rhombohedral lanthanum cobalt manganite (11-20) (10.9 Å thick film) was studied in r2SCAN meta-GGA, where its ionization potential equals 4.96 eV. Within B3LYP, Ge8S3Se4Te in Pm, no. 6 is found to have a calculated widest gap near the Fermi level of 1.863 eV and a calculated gap between filled and empty levels of 1.863 eV. Cs3KTe2Cl8I4 in P-4m2 was studied in TASK, where its median energy of the optical transitions equals 5.580 eV. The neutral C interstitial (C_i) in HfZr3NbN5 in I4mm, no. 107 (supercell size: 50 atoms) was studied in HSE06 hybrid DFT (remark: doubtful: the cells may differ in a second way, such as a distortion that only some of them made, so their differences needn't come from the stated change), where its density of states within about 0.4 eV of the Fermi level equals 0.223 states/eV per atom. TlCdCrCl6 (11-20) in P312, no. 149 (13.0 Å thick film) was studied in HSE06 hybrid DFT, where its largest spin moment on one atom equals 2.874 μB. Within HSE06 hybrid DFT, a neutral V-on-Au antisite in V2NiAu in P4/mmm (32-atom cell, from the pure elements) (remark: doubtful: it includes the strain energy of another functional's geometry) is found to have a formation energy of 0.31 eV. Within HSE06 hybrid DFT, a neutral missing C atom (v_C) in Nb4GaC2P in P-6m2, no. 187 (supercell size: 32 atoms) is found to have a density of states within about 0.4 eV of the Fermi level of 0.310 states/eV per atom. CuCr5Se8 in I-4m2 was studied in HISS, where its density of states within about 0.4 eV of the Fermi level equals 0.173 states/eV per atom, its spin polarisation near the Fermi level equals 69.70 % and its largest spin moment on one atom equals 3.551 μB. Within WC, the (001) surface of MoPd12 in Im-3 (3.7 Å film) is found to have a density of states within about 0.2 eV of the Fermi level of 1.340 states/eV per atom. Within DFT (PBEsol), Pb3S2Se (010) in P2_1/m, no. 11 (8.4 Å thick film) is found to have a surface energy of 0.35 J/m2. The neutral O interstitial (O_i) in TbRuGa3 in Pm-3m, no. 221 (pure-element reservoirs, 30-atom supercell) was studied in r2SCAN meta-GGA (remark: doubtful: it includes the strain energy of another functional's geometry), where its formation energy equals -2.54 eV. In-site Zn (Zn_In) (site 4 of 4) in Ca2LaIn9 in P4/mmm, no. 123 (1 out of 18) was studied in r2SCAN+SOC (remark: doubtful: it includes the strain energy of another functional's geometry), where its substitution energy equals 0.56 eV. Within rev-vdW-DF2, La substituting for Np in NpCo2 in Fd-3m (25% La) (remark: doubtful: the run may have ended in a false, metastable or unconverged electronic or spin state) is found to have a density of states within about 0.4 eV of the Fermi level of 2.101 states/eV per atom, a spin polarisation near the Fermi level of 1.58 %, a net spin moment of the cell of 1.655 μB and a largest spin moment on one atom of 2.046 μB. Within SevenNet-l3i5 (machine-learned potential), Cs3RbBr4F4 in Amm2 is found to have a bulk modulus of 14 GPa. Sb substituting for Te (site 2 of 4) in Mo3VTe8 in Pmm2 (1 in 16) was studied in rVV10, where its lattice constant a equals 3.621 Å, its lattice constant b equals 13.77 Å, its lattice constant c equals 6.295 Å, its mean distance from the doped site to its 3 nearest neighbours equals 2.792 Å and its change in volume per atom equals -1.051 %. Y5Ga4 in C2/m, no. 12 was studied in optB88-vdW (remark: doubtful: it includes the strain energy of another functional's geometry), where its formation energy equals -0.62 eV/atom. Within DFT (PBEsol), CrPdAs in P-62m, no. 189 is found to have a density of states within about 0.4 eV of the Fermi level of 0.607 states/eV per atom, a spin polarisation near the Fermi level of 20.73 % and a largest spin moment on one atom of 2.647 μB. Se-site As (As_Se) in Ga2SSeTe in Cc, no. 9 (1 out of 6) was studied in MACE-MPA-0 (machine-learned potential), where its substitution energy equals 1.34 eV. Within DFT (PBEsol), W-site Y (Y_W) in tungsten diarsenide in C2/m, no. 12 (1 out of 12) is found to have a density of states within about 0.4 eV of the Fermi level of 0.397 states/eV per atom. Within optB88-vdW, a (110)-oriented slab of CaMgYZn (slab thickness of about 10 Å) is found to have a work function of 2.41 eV. Ga6S6TeSe2 in C2/m, no. 12 was studied in rMS-RPBEl (remark: doubtful: it includes the strain energy of another functional's geometry), where its energy of mixing from Ga2S2Te and Ga2S2Se in the R-3m structure equals 13.46 meV/atom. LaNiO6I in P312, no. 149 was studied in DFT (PBEsol), where its formation energy equals -1.46 eV/atom. Within r2SCAN meta-GGA, In-site Fe (Fe_In) in CsCl-type RhIn in Pm-3m, no. 221 (1 out of 16) is found to have a density of states within about 0.4 eV of the Fermi level of 0.489 states/eV per atom, a spin polarisation near the Fermi level of -6.47 %, a net spin moment of the cell of 4.548 μB and a largest spin moment on one atom of 3.501 μB. rutile vanadium dioxide (100) (4.5 Å thick film) was studied in PBEsol+U, where its density of states within about 0.2 eV of the Fermi level equals 0.143 states/eV per atom, its spin polarisation near the Fermi level equals 100 % and its largest spin moment on one atom equals 1.211 μB. Ti-site Nb (Nb_Ti) in A15 Ti3Pd (1 out of 24) was studied in BEEF-vdW, where its density of states within about 0.4 eV of the Fermi level equals 1.326 states/eV per atom. Within DFT-LDA, NaIBr2 (11-20) in P6_3/mmc, no. 194 (11.5 Å thick film) is found to have an ionization potential of 5.91 eV. Within HSE06 hybrid DFT, a neutral Te interstitial in Cd3Hg3S5Te in P3m1 (36-atom cell, from the pure elements) (remark: doubtful: it includes the strain energy of another functional's geometry) is found to have a formation energy of 1.64 eV. A neutral P interstitial in Sr2NiCuP2 in P-6m2 (24-atom cell) was studied in HSE06 hybrid DFT, where its density of states within about 0.4 eV of the Fermi level equals 0.177 states/eV per atom. Within HSE06 hybrid DFT, the (100) surface of Ag2SiSe3 in Cmc21 (6.0 Å film) is found to have an ionization potential of 5.99 eV. HgGa2Po4 (101) in I-42m, no. 121 (16.5 Å thick film) was studied in r2SCAN meta-GGA, where its ionization potential equals 4.92 eV. Within PET-OMat-S (machine-learned potential), CdZn4S2Te3 (010) in Cm, no. 8 (4.2 Å thick film) is found to have a surface energy of 0.18 J/m2. BaAg2SnSe2STe in P1, no. 1 was studied in DFT (PBEsol), where its energy of mixing from BaAg2SnSe3Te and BaAg2SnS3Te in the P1 structure equals 0.570 meV/atom.